(CH₃)₂NNH₂ on (111)-oriented rhodium with a preadsorbed MeCp density of 1.9 × 10¹⁴ cm⁻², simulation cell of 1.57 nm² in the surface plane | RPBE//rev-vdW-DF2 (remark: the same calculation in rev-vdW-DF2 missed its lab check on clean surfaces) | chemisorption or physisorption energy (negative if bound): 0.18 eV
acetylacetone (enol) adsorbed on fluorinated anatase TiO2(001), with 4.7 terminal F per nm², molecularly adsorbed at 0.78 per nm² | HSE06-D3//r²SCAN+rVV10 (remark: not checked against measurements; the real surface's reconstruction is left out) | E_slab+ads − E_slab − E_ads,free: -1.15 eV
Si₂H₆(ads) on Mo(321) with an initial acetylacetonate coverage of 1.8 per nm², 1.67 nm² cell, acac: acetylacetonate | RPBE//rev-vdW-DF2 (remark: the same calculation in rev-vdW-DF2 missed its lab check on clean surfaces; an adsorbed state may be short-lived; only a state on top of the layer, and a chemisorbed one may have been missed; it may split as it lands; the layer has a lower arrangement that the search missed) | chemisorption or physisorption energy (negative if bound): 0.26 eV
O₂(ads) on Ir(211) with an initial acetylacetonate coverage of 1.6 per nm², 1.82 nm² cell, acac: acetylacetonate | optB88-vdW//rev-vdW-DF2 (remark: the same calculation in rev-vdW-DF2 missed its lab check on clean surfaces; an adsorbed state may be short-lived; only a state on top of the layer, and a chemisorbed one may have been missed; the layer has a lower arrangement that the search missed; the search may have missed a lower arrangement of the layer) | chemisorption or physisorption energy (negative if bound): -0.26 eV
MoCl₅-adsorbed hydroxylated m-HfO₂ (001) surface, 7.6 bridging OH groups/nm², molecularly adsorbed at 0.95 per nm² | rev-vdW-DF2//r²SCAN+rVV10 (remark: not checked against measurements; at best metastable, as a reacted form is lower in r2SCAN+rVV10) | E_slab+ads − E_slab − E_ads,free: -1.71 eV
iPrOH adsorbed on GaN(0001), with NH2 on three in four of the top Ga atoms and NH3 on the rest, molecularly adsorbed at 0.95 per nm² | r²SCAN+rVV10 (remark: not checked against measurements; the slab has an unscreened polarization field) | E_slab+ads − E_slab − E_ads,free: -0.52 eV
Ti(N(CH3)2)4 adsorbed on Si-terminated C54-TiSi2(111) precovered with 13.2 H per nm², simulation cell of 1.82 nm² in the surface plane | RPBE//rev-vdW-DF2 (remark: the same calculation in rev-vdW-DF2 missed its lab check on clean surfaces; the surface itself rearranges; the layer rearranges into a lower form than its reference; the layer has a lower arrangement that the search missed; the search may have missed a lower arrangement of the layer; may include a further rebuilding of the surface) | chemisorption or physisorption energy (negative if bound): 0.27 eV
SiH3Cl adsorbed on Si-terminated tetragonal WSi2(112) precovered with 9.6 Si per nm², 1.24 nm² cell | r²SCAN+rVV10//rev-vdW-DF2 (remark: the same calculation in rev-vdW-DF2 missed its lab check on clean surfaces) | chemisorption or physisorption energy (negative if bound): -0.57 eV | adsorption energy difference from the bare surface (positive if weaker): -0.23 eV